Task: estimate the r2SCAN with semicore states result for an O atom (bonded to 2 In and 1 Ga at 1.84 to 2.11 Å) in amorphous InGaZnO4 of low density (5.24 g/cm³) (defect-free, quenched sample 5) (remark: such values missed their lab check; a learned potential made the glass).
Answer: ¹⁷O NMR quadrupolar coupling parameter C_Q 4.87 MHz